Calculated properties

Calculations on electrons in TiP2O6F2 (P-3m1) with r²SCAN + SOC yield a peak thermoelectric power factor per relaxation time at 300 K of 8.5 ×10¹⁰ W/(m K² s), a peak thermoelectric power factor per relaxation time at 600 K of 28 ×10¹⁰ W/(m K² s) and a peak thermoelectric power factor per relaxation time at 900 K of 45 ×10¹⁰ W/(m K² s).
Calculations on Ba$_{3}$Te$_{2}$S (P$\bar{3}$m1, #164) with r²SCAN + SOC yield an undoped thermopower S at 900 K with relaxation time inversely proportional to the DOS of -397 μV/K.
With r²SCAN+rVV10, we obtain for CaAl$_{2}$Se$_{4}$ (Cccm, #66) a wavenumber shift per unit pressure of the highest-lying mode of 5.2 cm-1/GPa, a −d ln ω$_{max}$/d ln V of 0.46, a lowest mode Grüneisen constant from 50 cm-1 upwards of 0.1 and a bulk modulus B of 39 GPa.
Calculations on SrAgSbTe$_{3}$ (P2$_{1}$/m, #11) with r²SCAN and r²SCAN+rVV10 yield a high-frequency dielectric constant of 12.6, a phonon contribution to the static permittivity of 33.0, a n of 3.56, a birefringence Δn of 0.643, a reflectivity below the band gap of 0.315 and an electronic polarisability of 35.8 Å³ per formula unit.
Calculations on holes in BaAg2GeS4 (I-42m) with HSE06 + SOC yield a S (300 K, doping 1e+18 cm⁻³) of 418 μV/K, a S (300 K, doping 1e+19 cm⁻³) of 226 μV/K, a S (300 K, doping 1e+20 cm⁻³) of 77 μV/K and a S (300 K, doping 1e+21 cm⁻³) of 40 μV/K.
With r²SCAN + SOC, we obtain for hole carriers in CdZnSn$_{2}$As$_{4}$ (I$\bar{4}$, #82) (remark: The undoped crystal's own electrons and holes change the coefficient by 10 μV/K or more up to 10¹⁸ per cm³ at 300 K, up to 10¹⁹ at 600 K and up to 10²⁰ at 900 K, and the second set's often at heavier doping and lower temperature too. Those values, of which some even have their sign reversed, hang on the gap, and on giving electrons and holes the same relaxation time. r2SCAN usually makes a gap too narrow. HSE06 gives these bands a gap of 0.45 eV) a peak thermoelectric power factor per relaxation time at 300 K for a thermopower magnitude of 100 μV/K or more of 6.3 ×10¹⁰ W/(m K² s) and a peak thermoelectric power factor per relaxation time at 600 K for a thermopower magnitude of 100 μV/K or more of 29 ×10¹⁰ W/(m K² s).
Calculations on CaMg$_{2}$SbAs (P3m1, #156) with r²SCAN and r²SCAN+rVV10 (remark: signs depend on the cell's orientation) yield an electro-optic tensor element r$_{33}$ of 1.28 pm/V, an electro-optic tensor element r$_{22}$ of -0.61 pm/V, an electro-optic tensor element r$_{51}$ of 0.49 pm/V and an electro-optic tensor element r$_{13}$ of 0.40 pm/V.
Calculations on cubic cesium manganese trifluoride (Pm$\bar{3}$m, #221) with r²SCAN+U yield an energy above hull (E$_{hull}$) of 0.0 meV per atom and a density of 5.00 g/cm^3.